Simulation summary

With DFT (r2SCAN), we obtain for strontium gold gallium silicide (Sr2Au4GaSi3) (space group P-4m2) a real dielectric function ε_1(633 nm) of -3.4 and an optical dielectric constant (imaginary part, 633 nm) of 13. With DFT (r2SCAN), we obtain for the Sc-Fe-Co compound Sc6FeCo (space group I4/mmm) a real dielectric function ε_1(633 nm) of 0.99 and an optical dielectric constant (imaginary part, 633 nm) of 14. Calculations on the Hf-Pd-Al compound HfPdAl2 (space group P4/mmm) with DFT (r2SCAN) yield a real dielectric function ε_1(633 nm) of -3.2 and an optical dielectric constant (imaginary part, 633 nm) of 18. Calculations on yttrium scandium tin carbide (YSc2SnC) (space group P4/mmm) with DFT (r2SCAN) yield a real dielectric function ε_1(633 nm) of 8.0 and an optical dielectric constant (imaginary part, 633 nm) of 17. Calculations on vanadium ruthenium carbide (V2RuC) (space group R-3m) with DFT (r2SCAN) yield a real dielectric function ε_1(633 nm) of -3.7 and an optical dielectric constant (imaginary part, 633 nm) of 28. With DFT (r2SCAN), we obtain for the Y-Pd-Pt compound YPdPt2 (space group P4/mmm) a real dielectric function ε_1(633 nm) of 17 and an optical dielectric constant (imaginary part, 633 nm) of 26. With r2SCAN+rVV10, we obtain for indium bismuth telluride (In5Bi2Te) (space group Cm) a real dielectric function ε_1(633 nm) of -16 and an optical dielectric constant (imaginary part, 633 nm) of 32. Calculations on barium copper nitride (Ba2CuN2) (space group I4/mmm) with DFT (r2SCAN) yield a real dielectric function ε_1(633 nm) of 3.5 and an optical dielectric constant (imaginary part, 633 nm) of 1.9. Calculations on the Sc-Cu-Ga compound ScCu4Ga (space group F-43m) with DFT (r2SCAN) yield a real dielectric function ε_1(633 nm) of -24 and an optical dielectric constant (imaginary part, 633 nm) of 35. With DFT (r2SCAN), we obtain for the W-Mn-Pt compound WMnPt2 (space group P4/mmm) a real dielectric function ε_1(633 nm) of 1.1 and an optical dielectric constant (imaginary part, 633 nm) of 29. Calculations on the Nb-Mo-Ga compound Nb6Mo5Ga (space group Immm) with DFT (r2SCAN) yield a real dielectric function ε_1(633 nm) of -3.2 and an optical dielectric constant (imaginary part, 633 nm) of 33. With DFT (r2SCAN), we obtain for double perovskite Ba2YReO6 a real dielectric function ε_1(633 nm) of 4.1 and an optical dielectric constant (imaginary part, 633 nm) of 0.05. With DFT (r2SCAN), we obtain for the Ba-Al-Sn compound Ba3Al2Sn2 (space group Immm) a real dielectric function ε_1(633 nm) of 7.4 and an optical dielectric constant (imaginary part, 633 nm) of 14. Calculations on the Ca-Cu-Zn compound CaCuZn (space group Imm2) with DFT (r2SCAN) yield a real dielectric function ε_1(633 nm) of -13 and an optical dielectric constant (imaginary part, 633 nm) of 17. Calculations on Y4Sb3Se (space group Cmmm) with r2SCAN+rVV10 yield a real dielectric function ε_1(633 nm) of 9.6 and an optical dielectric constant (imaginary part, 633 nm) of 8.1. Calculations on the Hf-Ta-Rh compound HfTa2Rh5 (space group Pbam) with DFT (r2SCAN) yield a real dielectric function ε_1(633 nm) of 7.4 and an optical dielectric constant (imaginary part, 633 nm) of 29. Calculations on HfZrC2 (space group R-3m) with DFT (r2SCAN) yield a real dielectric function ε_1(633 nm) of 3.4 and an optical dielectric constant (imaginary part, 633 nm) of 15. With DFT (r2SCAN), we obtain for Mg2Ag7Sn2Bi (space group Cmmm) a real dielectric function ε_1(633 nm) of -12 and an optical dielectric constant (imaginary part, 633 nm) of 18. With r2SCAN+rVV10, we obtain for Sr4Pt2Bi5 (space group P2/m) a real dielectric function ε_1(633 nm) of -1.7 and an optical dielectric constant (imaginary part, 633 nm) of 12. With DFT (r2SCAN), we obtain for the Nb-Mo-Al compound Nb3Mo3Al2 (space group R32) a real dielectric function ε_1(633 nm) of 2.8 and an optical dielectric constant (imaginary part, 633 nm) of 27. With r2SCAN+rVV10, we obtain for the Ca-Sc-Zr-Bi compound Ca2ScZrBi4 (space group P2/m) a real dielectric function ε_1(633 nm) of 3.0 and an optical dielectric constant (imaginary part, 633 nm) of 9.1. With DFT (r2SCAN), we obtain for niobium cobalt boride (Nb3Co4B7) (space group Cmcm) a real dielectric function ε_1(633 nm) of 1.3 and an optical dielectric constant (imaginary part, 633 nm) of 24. Calculations on the Pd-Zn-Al compound Pd5ZnAl4 (space group P4/mmm) with DFT (r2SCAN) yield a real dielectric function ε_1(633 nm) of -9.0 and an optical dielectric constant (imaginary part, 633 nm) of 2.5. With DFT (r2SCAN), we obtain for the La-Rh-Ga compound La5RhGa2 (space group Pbam) a real dielectric function ε_1(633 nm) of -3.0 and an optical dielectric constant (imaginary part, 633 nm) of 20. Calculations on the Ru-Rh compound Ru3Rh (space group P-6m2) with DFT (r2SCAN) yield a real dielectric function ε_1(633 nm) of -0.83 and an optical dielectric constant (imaginary part, 633 nm) of 55. Calculations on calcium platinum germanide (Ca3Pt8Ge) (space group R3m) with DFT (r2SCAN) yield a real dielectric function ε_1(633 nm) of -0.08 and an optical dielectric constant (imaginary part, 633 nm) of 25. With r2SCAN+rVV10, we obtain for strontium silver telluride (SrAg5Te4) (space group Immm) a real dielectric function ε_1(633 nm) of 7.4 and an optical dielectric constant (imaginary part, 633 nm) of 2.9. With DFT (r2SCAN), we obtain for scandium nickel silicide (Sc2Ni3Si4) (space group Cmce) a real dielectric function ε_1(633 nm) of 1.3 and an optical dielectric constant (imaginary part, 633 nm) of 19. Calculations on zirconium ruthenium selenide (Zr6RuSe2) (space group P-62m) with DFT (r2SCAN) yield a real dielectric function ε_1(633 nm) of -3.9 and an optical dielectric constant (imaginary part, 633 nm) of 26. With DFT (r2SCAN), we obtain for gamma-Pt2Zn11 a real dielectric function ε_1(633 nm) of -5.2 and an optical dielectric constant (imaginary part, 633 nm) of 41. With DFT (r2SCAN), we obtain for the Ta-Fe compound Ta4Fe3 (space group P6/mmm) a real dielectric function ε_1(633 nm) of 1.7 and an optical dielectric constant (imaginary part, 633 nm) of 29. With DFT (r2SCAN), we obtain for Ca2MgIr3Si4 (space group P-4m2) a real dielectric function ε_1(633 nm) of -10 and an optical dielectric constant (imaginary part, 633 nm) of 11.